CH2CH(CH)O(a) → CH2CH(C)O(a) + H(a) on the Mo(111) facet
functional: harmonic transition-state theory on RPBE//rev-vdW-DF2
log10 of the forward rate constant in s⁻¹ (200 °C): 10.0
log10 of the forward rate constant in s⁻¹ (300 °C): 10.5
log10 of the forward rate constant in s⁻¹ (400 °C): 10.8
log10 of the backward rate constant in s⁻¹ (300 °C, per site at unit coverages): 4.2

CHCHCCHO(a) → CHCHCCO(a) + H(a) on the Ir(111) facet
functional: harmonic transition-state theory on optB88-vdW//rev-vdW-DF2
remark: the same calculation in rev-vdW-DF2 missed its lab check on barriers
log10 of the forward rate constant in s⁻¹ (200 °C): 7.7
log10 of the forward rate constant in s⁻¹ (300 °C): 8.8
log10 of the forward rate constant in s⁻¹ (400 °C): 9.6
log10 of the backward rate constant in s⁻¹ (300 °C, per site at unit coverages): 6.5